According to rev-vdW-DF2, H2O on (111)-oriented iridium with a preadsorbed MeCp density of 1.9 × 10¹⁴ cm⁻² (1.61 nm² surface supercell) has a O-H bond length within the adsorbate of 0.98 Å.
According to rev-vdW-DF2, CH3C(CH)OH adsorbed on RuAl(110) exposing both Al and Ru atoms has a O-H bond length within the adsorbate of 0.99 Å.